Simulation summary

r²SCAN+rVV10 predicts that MoO2Cl2 adsorbed on a full inhibitor layer of 1,2,4-triazole (bound by triazole + OH* → C2H2N3* + H2O; 3.4 per nm²), less one molecule per cell, on a-SiO2 with an OH site density of 4.1 sites/nm² (1.45 nm² cell) (remark: one patch of a glass that a learned potential made; the slab has a lower form) has a nearest-neighbour distance from the molecule's Mo to inhibitor N of 2.43 Å, a z(Mo, precursor) − z(top heavy atom, undisturbed layer) of 0.6 Å and a total Bader charge of the adsorbed molecule of -0.11 e.